r²SCAN on HSE06 geometries run on MgO [Fm-3m], Al on Mg's site next to interstitial H, charge +1, spin 1/2, about Cs symmetry, nucleus: Mg with 1 H at 1.91 Å and 6 O at 2.08 to 2.18 Å, 1.91 Å from the atom with the most spin (remark: this charge is never the stable one) finished: C_Q(²⁵Mg) = -0.82 MHz, Voronoi spin population of the atom = -0.003 electrons